First-principles data

tetragonal SnZnO2 (space group P-4m2)
functional: MACE-MPA-0 (machine-learned potential)
remark: doubtful: it relaxed to a cell whose proportions differ from the given one's by over 8%
volume: 15.5 Å³/atom

orthorhombic CuInClBr (space group Amm2)
functional: rev-vdW-DF2
mean distance to the nearest neighbour: 2.575 Å
lattice constant a: 3.640 Å
lattice constant b: 3.726 Å
mean distance from the Cu site to its 5 nearest neighbours: 2.594 Å

cubic Rb2AuAlF6 (space group Fm-3m)
functional: SevenNet-l3i5+D3(BJ) (machine-learned potential)
energy of formation: -2.70 eV/atom

cubic Hf3SnO8 (space group P-43m)
functional: B3LYP
computed smallest direct gap: 6.062 eV

rock-salt InN
functional: PW91
remark: doubtful
density of states within about 0.2 eV of the Fermi level: 0.015 states/eV per atom

tetragonal GeTiO4 (space group P-4m2)
functional: GW (G0W0 from PBE)
computed band gap: 3.10 eV

CoPd (space group R-3m), -1.5% biaxial strain in the (10-10) plane
functional: DFT-PBE
net moment: 1.09 μB/atom
expt.: unstrained CoPd (Fm-3m): saturation moment per atom = 1.16 μB (extrapolated to 0 K and infinite field, magnetic induction)

trigonal Re2MoO9 (space group P-3m1)
functional: AM05
energy of formation: -1.76 eV/atom

tetragonal PbSn4Se5 (space group I4/mmm), under biaxial strain of +2.4% in the (001) plane, other dimensions fixed
functional: DFT-PBE
remark: doubtful
energy relative to the unstrained cell: 12.28 meV/atom

monoclinic FeNiO2 (space group C2/m), uniaxially strained by -0.5% along [010]
functional: RPBE
volume: 9.9 Å³/atom

B2 CoFe (space group Pm-3m)
functional: RPBE
net moment: 2.33 μB/atom
expt.: saturation moment per atom = 2.35 μB (CsCl type (B2), atomically ordered)

monoclinic ScIn2AlN4 (space group C2)
functional: PET-OMat-S (machine-learned potential)
volume: 11.6 Å³/atom

hexagonal diamond Si (space group P63/mmc), +2.4% uniaxial strain along [0001], other dimensions held
functional: PET-OMAD-S (machine-learned potential)
lowest optical phonon at the zone centre (negative if imaginary): 99.71 cm⁻¹

SnGe2N4 (space group Imma), +1% biaxial strain in the (001) plane
functional: r²SCAN+rVV10
hole mass (harmonic mean over directions): 0.705 m_e
energy relative to the unstrained cell: 2.601 meV/atom
mean in-plane stress, positive in tension: 3.724 GPa

rock-salt ZrN (space group Fm-3m), uniaxially strained by -1.6% along [110]
functional: DFT-PBEsol
lowest optical phonon at the zone centre (negative if imaginary): 495.7 cm⁻¹

Pt3Ni3Ge2Si (space group Pm), -3% biaxial strain in the (001) plane
functional: DFT-PBEsol
volume: 13.0 Å³/atom